Computed values

At the rev-vdW-DF2 level, the band of the Si-O stretch of OH bonded to Ru and Si (one mode per cell) at the reacting site after the step O-Ru(C5H5)* + HCOOH → O-Ru(O2CH)* + CpH (earlier: RuCp2 binds at O-H and loses Cp as CpH) on α-cristobalite SiO$_2$(101) surface with 4.9 single silanol groups per nm² (1.6 nm² cell) (remark: the product may have lower forms) shows an average interatomic distance in the bonds that stretch of 1.697 Å.